Calculated properties

| Compound | Space group | System | Method | Result |
|---|---|---|---|---|
| BaRh₂GaAs | I4mm, #107 | (100) biaxial strain, ε∥ = +1%, ε⊥ = 0 | DFT-PBEsol | electronic density of states near the Fermi level (within about 0.2 eV) 0.304 states/eV per atom; strain-induced change in total energy 1.997 meV atom⁻¹; mean biaxial stress (tension positive) 1.552 GPa |
| eta-AuSn₄ | Ccce, #68 | ε_[001] = +1.6%, uniaxial | DFT-r2SCAN | electronic density of states near the Fermi level (within about 0.2 eV) 0.410 states/eV per atom; strain-induced change in total energy 1.642 meV atom⁻¹; uniaxial stress (+ tensile, − compressive) 1.172 GPa |
| TiCuAl₄ | P3m1, #156 | - | HSE03 | electronic density of states near the Fermi level (within about 0.2 eV) 0.554 states/eV per atom |
| InVO₂ | R3̄m, #166 | shear strain of +4.5% between the [0001] and [11̄00] directions | DFT (LDA) | electronic density of states near the Fermi level (within about 0.2 eV) 0.886 states/eV per atom; average Fermi velocity 1.889 10⁵ m/s; spin polarization P close to the Fermi level 77.06 %; maximum site-projected spin moment 1.385 Bohr magnetons |
| Hf₂SiC | P6₃/mmc, #194 | in the Hf₂SiN lattice | DFT-r2SCAN | electronic density of states near the Fermi level (within about 0.2 eV) 0.285 states/eV per atom |
| BaCuAlSi₂ | I4̄m2, #119 | ε_[001] = +1.6%, uniaxial | N12-SX | electronic density of states near the Fermi level (within about 0.2 eV) 0.151 states/eV per atom |
| Sc₃TiSn₂N₂ | P3m1, #156 | - | HSE12 | electronic density of states near the Fermi level (within about 0.2 eV) 0.285 states/eV per atom |
| Ta2Ti2Ru | I4/mmm | - | r2SCAN-L | electronic density of states near the Fermi level (within about 0.2 eV) 1.269 states/eV per atom |
| Nb₅Ta₂ | R3̄m, #166 | - | HISS | electronic density of states near the Fermi level (within about 0.2 eV) 1.083 states/eV per atom |
| cubic ReO₃ | - | at a pressure of 12 GPa | DFT-HSE06 | electronic density of states near the Fermi level (within about 0.2 eV) 0.172 states/eV per atom; average Fermi velocity 10.91 10⁵ m/s |
| Ti₃Rh | Pm3̄n, #223 | - | LAK | electronic density of states near the Fermi level (within about 0.2 eV) 1.338 states/eV per atom |
| FePt₂Ni | P4/mmm, #123 | biaxially strained by -0.5% in the (001) plane | DFT-HSE06 | electronic density of states near the Fermi level (within about 0.2 eV) 0.251 states/eV per atom; spin polarization P close to the Fermi level -35.60 %; maximum site-projected spin moment 3.744 Bohr magnetons; strain-induced change in total energy 0.706 meV atom⁻¹; mean biaxial stress (tension positive) -1.721 GPa |